Calculated properties

formula, space group, functional, result
V2MnIr2CuGa2, P-4m2, r2SCAN, bulk modulus 201 GPa
Ag-Au-Zn compound Ag14AuZn, Amm2, r2SCAN, plasma frequency ωp 7.16 eV; Fermi velocity vF (rms) 11.5 ×10⁵ m/s; ρλ 11.7 ×10⁻¹⁶ Ω m²; smallest principal plasma frequency 6.48 eV; max. plasma freq. 7.56 eV; ρλ along the most favorable axis 10.5 ×10⁻¹⁶ Ω m²
CuIrAsO6, C2/c, r²SCAN+U, mean Bader basin volume V_Bader of Cu 9.6 Å3; mean Bader basin volume V_Bader of Ir 11.4 Å3; mean Bader basin volume V_Bader of As 6.0 Å3; mean Bader basin volume V_Bader of O 11.2 Å3
Ca-Ir-Sn compound Ca3Ir2Sn4, C2/m, r2SCAN, ρλ product along the least favorable axis 46.2 ×10⁻¹⁶ Ω m²